DFT results

According to LAK on r²SCAN geometries, a Ga atom (bonded to 5 O; 2.12 Å from the defect) at an O vacancy (charge 0; the missing O was bonded to 1 Ga and 3 Zn; nearest metals Zn at 1.7 Å, Zn at 1.7 Å, Zn at 1.9 Å, Ga at 2.1 Å and Ga at 3.3 Å) in amorphous oxide with a metal composition of In:Ga:Zn = 1:3:6 (remark: such values missed their lab check; a learned potential made the glass) has a nuclear quadrupole coupling constant C_Q of ⁷¹Ga of 17.7 MHz.
According to optB88-vdW//rev-vdW-DF2, the reaction TiBr* + H* → Ti* + HBr* on Si/Ti-terminated C54-TiSi2(131) (axes a < b < c) (remark: the same calculation in rev-vdW-DF2 missed its lab check; no saddle, and the path may rise further; the top lies below the separated reactants or products) has a top of the proposed energy profile, referenced to the individually adsorbed reactants of 2.06 eV.
According to rev-vdW-DF2, the CCHNH2 adsorbate on the Co/Si-terminated CoSi2(110) facet has a total net Bader charge summed over the adsorbate atoms of -1.19 e, a change in work function due to adsorption of one adsorbate per 1.21 nm² of -0.95 eV and an ω_max of the adsorbate (harmonic) of 3602 cm^-1.
According to HSE06 + one-dimensional multiphonon theory, the hydrogen–lithium complex (H_i–Li_Ga) in monoclinic gallium oxide (Ga site, CN = 4 (O), d_avg = 1.84 Å, M = 1 μB (q = 0), 0 μB (q = -1)) (remark: the carrier changes its orbital on the way; the host also self-traps holes; from an extrapolated curve; near or past the s-wave limit, so it only shows fast capture; such values missed their lab check badly, and real capture can be far faster) has a σ_p (direct multiphonon, 300 K, q = -1) of 1.3e-13 cm², a σ_p (direct multiphonon, 150 K, q = -1) of 2.7e-13 cm², a σ_p (direct multiphonon, 450 K, q = -1) of 8.4e-14 cm², a C_p (300 K, direct multiphonon capture, defect charge q = -1 before capture) of 7.9e-07 cm³/s and an apparent activation energy E_σ for hole capture at charge -1, from the cross-section near 300 K of -0.03 eV.